Task: estimate the r2SCAN+U+rVV10 result for TlPbMnCl5 (C2/c).
Answer: mean Bader basin volume (Tl) 33.3 Å³, mean Bader basin volume (Pb) 24.4 Å³, mean Bader basin volume (Mn) 14.3 Å³ and mean Bader basin volume (Cl) 34.5 Å³

Q: What does DFT (r2SCAN) give for La2Ru7B8 (P42/m, no. 84)?
A: The mean Bader basin volume (La) is 19.8 Å³, the mean Bader basin volume (Ru) is 15.5 Å³ and the mean Bader basin volume (B) is 7.8 Å³.

Q: What does DFT (r2SCAN) give for Li4TaO5 (I4/m, no. 87)?
A: The mean Bader basin volume (Li) is 2.9 Å³, the mean Bader basin volume (Ta) is 8.8 Å³ and the mean Bader basin volume (O) is 14.0 Å³.

Q: What does r2SCAN+rVV10 give for KSr2LaTe4 (P2/m)?
A: The mean Bader basin volume (K) is 20.4 Å³, the mean Bader basin volume (Sr) is 20.8 Å³, the mean Bader basin volume (La) is 24.4 Å³ and the mean Bader basin volume (Te) is 52.5 Å³.

Task: estimate the r2SCAN+rVV10 result for KTl2Pb2Br7 (Imm2).
Answer: mean Bader basin volume (K) 22.8 Å³, mean Bader basin volume (Tl) 32.8 Å³, mean Bader basin volume (Pb) 27.0 Å³ and mean Bader basin volume (Br) 40.6 Å³

Task: estimate the DFT (r2SCAN) result for Zr2CoIr (Amm2, no. 38).
Answer: mean Bader basin volume (Zr) 14.0 Å³, mean Bader basin volume (Co) 18.2 Å³ and mean Bader basin volume (Ir) 24.1 Å³

Q: What does DFT (r2SCAN) give for Ba2InSn7 (P-4m2, no. 115)?
A: The mean Bader basin volume (Ba) is 30.8 Å³, the mean Bader basin volume (In) is 31.2 Å³ and the mean Bader basin volume (Sn) is 33.1 Å³.

Q: What does r2SCAN+rVV10 give for C12H15NO4S (P-1, no. 2)?
A: The mean Bader basin volume (C) is 10.4 Å³, the mean Bader basin volume (H) is 6.3 Å³, the mean Bader basin volume (O) is 16.8 Å³, the mean Bader basin volume (N) is 13.8 Å³ and the mean Bader basin volume (S) is 5.6 Å³.

Q: What does r2SCAN+rVV10 give for Cs2TlLaO4 (I-4, no. 82)?
A: The mean Bader basin volume (Cs) is 34.0 Å³, the mean Bader basin volume (Tl) is 21.0 Å³, the mean Bader basin volume (La) is 22.5 Å³ and the mean Bader basin volume (O) is 18.1 Å³.

Q: What does DFT (r2SCAN) give for Hf2Ni (C2/m, no. 12)?
A: The mean Bader basin volume (Hf) is 17.8 Å³ and the mean Bader basin volume (Ni) is 18.8 Å³.

Task: estimate the r2SCAN+rVV10 result for vanadium diselenide (VSe2) (C2/m, no. 12).
Answer: mean Bader basin volume (V) 9.7 Å³ and mean Bader basin volume (Se) 26.0 Å³

Q: What does r2SCAN+rVV10 give for C28H24HgN2O2S2 (P-1)?
A: The mean Bader basin volume (N) is 13.1 Å³, the mean Bader basin volume (H) is 6.5 Å³, the mean Bader basin volume (Hg) is 24.9 Å³, the mean Bader basin volume (C) is 10.8 Å³, the mean Bader basin volume (O) is 17.0 Å³ and the mean Bader basin volume (S) is 28.2 Å³.

Q: What does r2SCAN+rVV10 give for ordered Cs0.5Rb1.5AgAs (Pm, no. 6)?
A: The mean Bader basin volume (Cs) is 37.3 Å³, the mean Bader basin volume (Rb) is 29.4 Å³, the mean Bader basin volume (Ag) is 30.1 Å³ and the mean Bader basin volume (As) is 39.2 Å³.

Task: estimate the DFT (r2SCAN) result for Mg8NiIn2 (Immm, no. 71).
Answer: mean Bader basin volume (Mg) 8.5 Å³, mean Bader basin volume (Ni) 55.9 Å³ and mean Bader basin volume (In) 53.5 Å³

Q: What does DFT (r2SCAN) give for Y3Tl5 (Cmcm)?
A: The mean Bader basin volume (Y) is 18.1 Å³ and the mean Bader basin volume (Tl) is 31.8 Å³.

Q: What does DFT (r2SCAN) give for SC16 gallium arsenide?
A: The mean Bader basin volume (Ga) is 16.2 Å³ and the mean Bader basin volume (As) is 26.0 Å³.

Task: estimate the r2SCAN+rVV10 result for Ag4BeCl6 (Cc, no. 9).
Answer: mean Bader basin volume (Ag) 19.9 Å³, mean Bader basin volume (Be) 1.8 Å³ and mean Bader basin volume (Cl) 26.2 Å³

Task: estimate the DFT (r2SCAN) result for BaNi2Ir (R3m, no. 160).
Answer: mean Bader basin volume (Ba) 28.2 Å³, mean Bader basin volume (Ni) 16.0 Å³ and mean Bader basin volume (Ir) 23.9 Å³

Q: What does DFT (r2SCAN) give for NbMoGe (Pnma)?
A: The mean Bader basin volume (Nb) is 15.2 Å³, the mean Bader basin volume (Mo) is 16.3 Å³ and the mean Bader basin volume (Ge) is 16.9 Å³.

Q: What does r2SCAN+U give for La2CuTiO6 (P21/c, no. 14)?
A: The mean Bader basin volume (La) is 17.5 Å³, the mean Bader basin volume (Cu) is 8.7 Å³, the mean Bader basin volume (Ti) is 6.6 Å³ and the mean Bader basin volume (O) is 12.2 Å³.

Task: estimate the DFT (r2SCAN) result for La2HfPt4Ge3 (P-4m2, no. 115).
Answer: mean Bader basin volume (La) 21.3 Å³, mean Bader basin volume (Hf) 14.7 Å³, mean Bader basin volume (Pt) 23.8 Å³ and mean Bader basin volume (Ge) 16.4 Å³

Task: estimate the DFT (r2SCAN) result for Sr2CaRh4As3 (P-4m2, no. 115).
Answer: mean Bader basin volume (Sr) 17.6 Å³, mean Bader basin volume (Ca) 12.4 Å³, mean Bader basin volume (Rh) 21.3 Å³ and mean Bader basin volume (As) 20.9 Å³

Task: estimate the r2SCAN+U result for Na2CuV2O4F6·2H2O (P21/c).
Answer: mean Bader basin volume (Na) 8.1 Å³, mean Bader basin volume (Cu) 9.1 Å³, mean Bader basin volume (V) 6.4 Å³, mean Bader basin volume (O) 15.0 Å³, mean Bader basin volume (H) 1.8 Å³ and mean Bader basin volume (F) 13.9 Å³

Task: estimate the DFT (r2SCAN) result for Y6NiSe5 (C2/m, no. 12).
Answer: mean Bader basin volume (Y) 16.2 Å³, mean Bader basin volume (Ni) 31.1 Å³ and mean Bader basin volume (Se) 32.2 Å³